First-principles data

We ran DD-PBE0 on HSE06 geometries on a N–C defect pair (NO–CO) in monoclinic zirconia (P2₁/c) (charge 0, spin 1/2, on the O site with 4 Zr at a mean 2.21 Å and the O site with 3 Zr at a mean 2.09 Å, about C1 symmetry, nucleus: Zr with 6 O at 2.08 to 2.21 Å and 1 C at 2.46 Å, 3.04 Å from the atom with the most spin) (remark: this charge is never the stable one) and found that its quadrupole coupling eQVzz/h of ⁹¹Zr is -25.5 MHz and its net spin on the atom (in its Voronoi cell) is 0.072 electrons.